Within r2SCAN, Co8Al3C in P422 (same cell size and shape as W8Al3C) is found to have a min. optical phonon freq. at Γ (imag. as negative) of -544.4 cm-1.

Y3OsZn2 in P4/mmm was studied in r2SCAN, where its min. optical phonon freq. at Γ (imag. as negative) equals 76.57 cm-1.